Calculated properties

Compound	Symmetry	Theory	Remark	net magnetization [μB/atom]
tetragonal GdBaSb	I4/mmm, tetragonal	r²SCAN	-	2.8
rhombohedral Ga2Hg3S6	R3, rhombohedral	r2SCAN+rVV10	-	0.0
orthorhombic AlNi2Lu2	Immm, orthorhombic	r²SCAN	-	0.0
monoclinic Ru3Ba2O10	C2/m, monoclinic	r²SCAN	-	0.0
monoclinic Be2MgH6	C2/c, monoclinic	r2SCAN+rVV10	-	0.0
tetragonal Ga2SiSe	I-42d, tetragonal	r²SCAN	-	0.0
monoclinic V2MnAg2SrO8	C2/c, monoclinic	r2SCAN+U	the magnetic order is undecided	0.4
tetragonal AgK5I4	I4/mmm, tetragonal	r²SCAN	-	0.0
orthorhombic Al2LiTe3I	Pma2, orthorhombic	r2SCAN+rVV10	-	0.0
cubic BaF2	-	r2SCAN+U	-	0.0
tetragonal Pt6MnMo	P4/mmm, tetragonal	r²SCAN	-	0.7
alpha-LiSiON	-	r²SCAN	-	0.0
trigonal Na2MgS2O8	P-3, trigonal	r²SCAN	-	0.0
monoclinic Cu2RbS3	C2/m, monoclinic	r²SCAN	-	0.0
cubic InN	F-43m, cubic	r²SCAN	-	0.0
cubic AlRbO2	Fd-3m, cubic	r²SCAN	-	0.0
LiCdAs	P4/nmm	r²SCAN	-	0.0
monoclinic V9O22	P2_1/m, monoclinic	r²SCAN	the magnetic order is undecided	0.0
Pb3O4	Pbam	r2SCAN+rVV10	-	0.0
monoclinic GaCdCuS3	Cc, monoclinic	HSE06+D3	-	0.0
CdSnSbP	Cc	r2SCAN+rVV10	-	0.0
orthorhombic SbAsSe3	Pnma, orthorhombic	r2SCAN+rVV10	-	0.0
tetragonal WLa2O6	I-42m, tetragonal	r²SCAN	-	0.0
tetragonal W3CuY4Sr8O24	I4/mmm, tetragonal	r2SCAN+U+rVV10	-	0.0